Calculated properties

the gas-phase dissociative electron attachment e⁻ + Al(CF3)Cl → Al(CF3)⁻ + Cl
functional: r²SCAN-D4//ωB97X-D3(BJ)
remark: not checked against measurements
thermochemical threshold E_th(0 K): 2.89 eV

gas-phase dissociative electron attachment e⁻ + BH(NEtMe) → BH⁻ + NEtMe
functional: PBE0-D3(BJ)//ωB97X-D3(BJ)
remark: not checked against measurements
thermochemical threshold E_th(0 K): 4.47 eV

the gas-phase dissociative electron attachment e⁻ + SH(OEt) → S(OEt)⁻ + H
functional: PBE0-D3(BJ)//ωB97X-D3(BJ)
remark: not checked against measurements
thermochemical threshold E_th(0 K): 1.59 eV

gas-phase dissociative electron attachment e⁻ + Mo(allyl) → Mo⁻ + allyl
functional: CCSD(T)//ωB97X-D3(BJ)
remark: not checked against measurements
thermochemical threshold E_th(0 K): 1.12 eV

the gas-phase ion-pair formation e⁻ + BCl(NMe2) → B(NMe2)⁺ + Cl⁻ + e⁻
functional: ωB97M-V//ωB97X-D3(BJ)
remark: not checked against measurements
thermochemical threshold E_th(0 K): 8.49 eV

the gas-phase dissociative ionization e⁻ + AlBr3(OMe2) → AlBr3⁺ + Me2O + 2 e⁻
functional: r²SCAN-D4//ωB97X-D3(BJ)
remark: not checked against measurements
thermochemical threshold E_th(0 K): 11.54 eV

gas-phase dissociative ionization e⁻ + Al(iBu)Cl2 → AlCl2 + iBu⁺ (rearranged) + 2 e⁻
functional: CCSD(T)//ωB97X-D3(BJ)
remark: not checked against measurements
thermochemical threshold E_th(0 K): 10.03 eV

gas-phase ion-pair formation e⁻ + InMe(hfac) → In(hfac)⁻ + CH3⁺ + e⁻, hfac: hexafluoroacetylacetonato
functional: PBE0-D3(BJ)//ωB97X-D3(BJ)
remark: not checked against measurements
thermochemical threshold E_th(0 K): 9.05 eV

the gas-phase dissociative electron attachment e⁻ + InF2(NH2) → InF(NH2)⁻ + F
functional: PBE0-D3(BJ)//ωB97X-D3(BJ)
remark: not checked against measurements
thermochemical threshold E_th(0 K): 2.17 eV

the gas-phase dissociative electron attachment e⁻ + GaMe2(iPr) → GaMe2⁻ + iPr
functional: PBE0-D3(BJ)//ωB97X-D3(BJ)
remark: not checked against measurements
thermochemical threshold E_th(0 K): 1.78 eV

gas-phase DI channel e⁻ + WF2Cl3 → 2e⁻ + WF2Cl2⁺ + Cl
functional: PBE0-D3(BJ)//ωB97X-D3(BJ)
remark: not checked against measurements
thermochemical threshold E_th(0 K): 11.56 eV

gas-phase dissociative ionization e⁻ + nPrNH2 → nPr⁺ (rearranged) + NH2 + 2 e⁻, parent molecule: propylamine
functional: CCSD(T)//ωB97X-D3(BJ)
thermochemical threshold E_th(0 K): 10.86 eV

dissociative electron capture by gaseous GeH(OH) to give Ge(OH) + H⁻
functional: PBE0-D3(BJ)//ωB97X-D3(BJ)
remark: not checked against measurements
thermochemical threshold E_th(0 K): 2.17 eV

gas-phase dissociative ionization e⁻ + CoMe(CO) → Co(CO) + CH3⁺ + 2 e⁻
functional: PBE0-D3(BJ)//ωB97X-D3(BJ)
remark: not checked against measurements
thermochemical threshold E_th(0 K): 12.79 eV

gas-phase ion-pair formation e⁻ + Zr(NCO)(OMe)3 → Zr(OMe)3⁺ + NCO⁻ + e⁻
functional: B2GP-PLYP-D3(BJ)//ωB97X-D3(BJ)
remark: not checked against measurements
thermochemical threshold E_th(0 K): 7.64 eV

reaction Al(OH)(g) + e⁻ → Al(g) + OH⁺(g) + 2e⁻
functional: ωB97M-V//ωB97X-D3(BJ)
remark: not checked against measurements
thermochemical threshold E_th(0 K): 18.65 eV

the gas-phase dissociative ionization e⁻ + ZnH → Zn + H⁺ + 2 e⁻
functional: CCSD(T)//ωB97X-D3(BJ)
remark: not checked against measurements
thermochemical threshold E_th(0 K): 14.44 eV

dissociative electron capture by gaseous AlFI2 to give AlFI + I⁻
functional: r²SCAN-D4//ωB97X-D3(BJ)
remark: not checked against measurements
thermochemical threshold E_th(0 K): 0.32 eV

gas-phase ion-pair formation e⁻ + SiMe(OEt)2 → SiMe(OEt)⁺ + OEt⁻ + e⁻
functional: ωB97M-V//ωB97X-D3(BJ)
remark: not checked against measurements
thermochemical threshold E_th(0 K): 9.41 eV

dissociative electron capture by gaseous HfOBr2 to give HfBr2 + O⁻
functional: B2GP-PLYP-D3(BJ)//ωB97X-D3(BJ)
remark: not checked against measurements
thermochemical threshold E_th(0 K): 6.05 eV

gas-phase DI channel e⁻ + SiH2ClI → 2e⁻ + SiH2Cl⁺ + I
functional: B2GP-PLYP-D3(BJ)//ωB97X-D3(BJ)
remark: not checked against measurements
thermochemical threshold E_th(0 K): 10.95 eV

gas-phase dissociative ionization e⁻ + Al(dmae) → Al⁺ + dmae + 2 e⁻, dmae: 2-dimethylaminoethoxo
functional: CCSD(T)//ωB97X-D3(BJ)
remark: not checked against measurements
thermochemical threshold E_th(0 K): 11.36 eV

gas-phase dissociative ionization e⁻ + GaMe(O2CH) → GaMe + O2CH⁺ (rearranged) + 2 e⁻
functional: r²SCAN-D4//ωB97X-D3(BJ)
remark: not checked against measurements
thermochemical threshold E_th(0 K): 10.93 eV

gas-phase dissociative electron attachment e⁻ + SiCl2(OMe) → SiCl(OMe)⁻ + Cl
functional: CCSD(T)//ωB97X-D3(BJ)
remark: not checked against measurements
thermochemical threshold E_th(0 K): 2.23 eV

the gas-phase ion-pair formation e⁻ + SbCl2(SMe) → SbCl2⁺ + SMe⁻ + e⁻
functional: CCSD(T)//ωB97X-D3(BJ)
remark: not checked against measurements
thermochemical threshold E_th(0 K): 9.01 eV

ionizing electron–Pd(O2CH) collision yielding neutral Pd, a rearranged O2CH cation and 2 free electrons in the gas phase
functional: PBE0-D3(BJ)//ωB97X-D3(BJ)
remark: not checked against measurements
thermochemical threshold E_th(0 K): 10.56 eV

the gas-phase ion-pair formation e⁻ + Zn(MeCp) → Zn⁺ + MeCp⁻ + e⁻
functional: ωB97M-V//ωB97X-D3(BJ)
remark: not checked against measurements
thermochemical threshold E_th(0 K): 8.36 eV

the gas-phase dissociative ionization e⁻ + Sn(OAc) → Sn + OAc⁺ (rearranged) + 2 e⁻
functional: PBE0-D3(BJ)//ωB97X-D3(BJ)
remark: not checked against measurements; an atom's spin-orbit lowering may be too small
thermochemical threshold E_th(0 K): 11.78 eV

production of NCO⁻ plus SeCl by dissociative attachment of a free electron to vapor-phase SeCl(NCO)
functional: ωB97M-V//ωB97X-D3(BJ)
remark: not checked against measurements
thermochemical threshold E_th(0 K): -1.05 eV

gas-phase DI channel e⁻ + NbFCl3 → 2e⁻ + NbCl3⁺ + F
functional: B2GP-PLYP-D3(BJ)//ωB97X-D3(BJ)
remark: not checked against measurements
thermochemical threshold E_th(0 K): 13.50 eV

gas-phase ion-pair formation e⁻ + SiH2(PMe3) → SiH2⁻ + PMe3⁺ + e⁻
functional: B2GP-PLYP-D3(BJ)//ωB97X-D3(BJ)
remark: not checked against measurements
thermochemical threshold E_th(0 K): 8.35 eV

gas-phase dissociative ionization e⁻ + tBuBr → CH3CBr(CH2)CH3 + H⁺ + 2 e⁻, parent molecule: tert-butyl bromide
functional: r²SCAN-D4//ωB97X-D3(BJ)
thermochemical threshold E_th(0 K): 17.58 eV